Simulation summary

1. rhombohedral KCu4Sb2 in R-3m: DFT-r2SCAN mean atoms-in-molecules (AIM) charge on K 0.77 e, mean atoms-in-molecules (AIM) charge on Cu 0.01 e, mean atoms-in-molecules (AIM) charge on Sb -0.41 e
2. tetragonal MnIn2F4 in I4/mmm: DFT-HSE06 theoretical band gap 3.11 eV
3. TaNbMo2 in P4/mmm: DFT-r2SCAN bare intraband plasma frequency ħω_p 7.96 eV, lowest volume plasmon energy Ep 11.23 eV, plasmonic quality factor −ε1/ε2 at 633 nm 0.20, fraction of incident sunlight absorbed by an opaque specimen 33 %, T_vis of a 10 nm film 23 %, width of the hyperbolic frequency range 0.00 eV
4. orthorhombic K2LiCoF6 in Immm: DFT-HSE06 theoretical band gap 4.03 eV
5. tetragonal ordered LaOI0.25Cl0.75 in P4mm: r²SCAN+rVV10 E_form -3.45 eV per atom
6. cubic SRO: DFT-r2SCAN interband ε2 at 0.5 eV 2.9, interband ε2 at 0.75 eV 0.89, interband ε2 at 1 eV 0.46, interband ε2 at 1.25 eV 0.34, interband ε2 at 1.5 eV 0.33, interband ε2 at 2 eV 0.57
7. tetragonal Rb2FeF5 in P4/mmm: r²SCAN+U ΔE to next CB (same spin) 0.00 eV, hole density-of-states effective mass 30 mₑ, NV (300 K) 4.2e+21 cm⁻³, valence-band separation Ev1 − Ev2 within the VBM spin channel 0.93 eV
8. Ba4SrIn2 in R-3m: DFT-r2SCAN density of states at the Fermi level 0.94 per eV per atom
9. monoclinic BiCrCl6 in C2: r²SCAN+U+rVV10 effective mass of holes at an angle of 2° to [101] 3.7 mₑ, hole eff. mass (b direction) 8.3 mₑ, effective mass of holes at an angle of 6° to [10−1] 12 mₑ
10. BaLaPd4In2 in P-6m2: DFT-r2SCAN small-sphere absorption in water over the 400–700 nm range 27 μm²/μm³, small-sphere absorption in water over the 700–1350 nm range 6.0 μm²/μm³
11. triclinic Bi5MnFe4O15 in P1: r²SCAN+U effective mass of holes at an angle of 14° to [110] 4.5 mₑ, effective mass of holes at an angle of 16° to [1−10] 17 mₑ
12. cubic Ac2CoMnO6 in Fm-3m: r²SCAN+U spin splitting between the valence band edges 0.17 eV, energy separation between the spin-up and spin-down conduction band minima 0.82 eV
13. Tl3AgMn2Cl8 in P-3m1: r²SCAN+U+rVV10 shifted to the HSE06 gap n(E ⊥ c) at 589 nm 1.90, c-axis refractive index at 589 nm 2.02
14. MgIn8Sn2 in P4/mmm: DFT-r2SCAN Sn 5p orbital occupancy per atom 2.3, centroid of the occupied Sn 5p PDOS (EF = 0) -3.24 eV
15. orthorhombic MgZrSb2 in Imm2: r²SCAN+rVV10 mean atoms-in-molecules (AIM) charge on Mg 1.60 e, mean atoms-in-molecules (AIM) charge on Zr 1.54 e, mean atoms-in-molecules (AIM) charge on Sb -1.57 e
16. rhombohedral Pb3MgBr8 in R-3m: r²SCAN+rVV10 volume per atom 33.5 Å³/atom